Calculations on the aqueous oxidation of the Si-Si bond of Si(NH2)3-SiH3 (a cluster model of silicon-rich nitride) by H2O2 (3 further explicit waters, etchant at 1 mol/L, multistep oxidation) with B3LYP-D4/C-PCM (remark: this method missed its lab check) yield a Gibbs free energy increase at 25 °C between the two points that define the ωB97M-V barrier of 48.4 kJ/mol.

Calculations on wet-chemical oxidation of the Ge-Ge bond in the germanium model cluster GeH(GeH3)2-GeH3 by aqueous H2O2 containing F⁻ (3 further explicit waters, etchant at 1 mol/L, its parts already together, one-step oxidation) with B3LYP-D4/C-PCM (remark: this method missed its lab check; ωB97M-V's barriers for Ge and SiGe are far above those from measured etch rates) yield a Gibbs free energy increase at 25 °C between the two points that define the ωB97M-V barrier of 152.7 kJ/mol.

Calculations on aqueous Ge-O scission with HF as the etching species (Ge(OH)3-OGe(OH)3 cluster for GeO2) (6 further explicit waters, etchant at 1 mol/L, associative path) with B3LYP-D4/C-PCM (remark: this method missed its lab check) yield a Gibbs free energy increase at 25 °C between the two points that define the ωB97M-V barrier of 6.7 kJ/mol.

Calculations on the aqueous cleavage of the Si-C bond of SiF3-CF3 (a cluster model of a low-k film, as made or after a plasma) by HF2⁻ (3 further explicit waters, etchant at 1 mol/L, associative path) with B3LYP-D4/C-PCM (remark: this method missed its lab check) yield a Gibbs free energy increase at 25 °C between the two points that define the ωB97M-V barrier of 120.9 kJ/mol.